Calculations on BaSr2CaO4 [Cmmm, #65] ((001) plane strained biaxially by -0.8%) with r2SCAN yield a longest distance from Ba to its first shell of neighbours of 2.685 Å and a strain normal to the (001) plane of 0.583 %.

Calculations on BaO3 [Aea2, #41] (under 10 GPa pressure) with r2SCAN yield a longest distance from Ba to its first shell of neighbours of 2.727 Å and a change in volume of -13.01 %.

Calculations on BaAs3 [C2/m, #12] ((001) plane strained biaxially by +1.6%) with r2SCAN yield a longest distance from Ba to its first shell of neighbours of 3.806 Å and a strain normal to the (001) plane of -1.275 %.

With r2SCAN, we obtain for BaSr3Co2Pd2N2 [Fmmm, #69] ((010) plane strained biaxially by -0.5%) a longest distance from Ba to its first shell of neighbours of 2.817 Å and a strain normal to the (010) plane of 0.279 %.

Calculations on Ba2HgO2Br2 [C2/m, #12] (ε_[001] = -1.2%, uniaxial) with r2SCAN yield a longest distance from Ba to its first shell of neighbours of 2.624 Å and a mean transverse strain of 0.321 %.

With r2SCAN, we obtain for Ba3Ti2O7 [Fmm2, #42] (ε_[010] = -1.5%, uniaxial) a longest distance from Ba to its first shell of neighbours of 2.981 Å and a mean transverse strain of 0.609 %.

With r2SCAN, we obtain for ordered BaSe0.25Te0.75 [Pmmm, #47] (under 4.5 GPa pressure) a longest distance from Ba to its first shell of neighbours of 3.443 Å and a change in volume of -10.38 %.

With r2SCAN, we obtain for BaSrAl4S4Se4 [C222, #21] (under 4 GPa pressure) a longest distance from Ba to its first shell of neighbours of 3.219 Å and a change in volume of -8.987 %.

With HSE06, we obtain for BaZnTe2O7 [Ama2] (-1% biaxial strain in the (001) plane) a longest distance from Ba to its first shell of neighbours of 3.002 Å and a strain normal to the (001) plane of 0.373 %.